First-principles data

| Formula | Symmetry | Case | Theory | Remark | Result |
|---|---|---|---|---|---|
| trigonal Te | #154 | I on a lattice site, 1 in 27 | PBE+D3(BJ) | doubtful | substitution energy -0.05 eV |
| Ba₃SrTaNbO₉ | #156 | - | r2SCAN | - | formation energy -3.27 eV per atom |
| Cd₂Zn₅STe₆ | #160 | Ga substituting for Zn (site 2 of 5), 20% Ga | PBE+U | doubtful | net spin moment of the cell 0.113 μB; largest spin moment on one atom 0.035 μB |
| InGaNAs | P3m1 | - | PBEsol | without LO-TO splitting | highest zone-center phonon frequency 538 cm⁻¹ |
| Ga₄AsSb₃ | #160 | - | PBE+D2 | - | density of states within about 0.4 eV of the Fermi level 0.053 states/eV per atom |
| (010)-oriented CSi₂ surface | #12 | 4.8 Å film | non-SCC DFTB (tight binding) | - | surface energy 1.69 J/m² |
| (101)-oriented CuO surface | #131 | 7.7 Å film | r2SCAN | doubtful: it includes the strain energy of another functional's geometry | surface energy 0.86 J/m² |
| Al₃NPAs | #156 | - | LAK | - | calculated gap between filled and empty levels 0.075 eV |
| GaAs | - | (110) surface slab, about 10 Å thick | LDA | - | electron affinity 4.38 eV |
| (010)-oriented IrNiSi₂ surface | #26 | 17.9 Å film | PBE | doubtful: the k-mesh, or the interpolation on it, may be too coarse | density of states within about 0.2 eV of the Fermi level 0.325 states/eV per atom |
| InGaAlSb3 | P3m1 | (11-20) surface, 8.9 Å film | PBEsol | - | surface energy 0.50 J/m² |
| InSbSeTe2 | R3m | sheet, 1 layer | LAK | doubtful: it includes the strain energy of another functional's geometry | formation energy -0.23 eV per atom |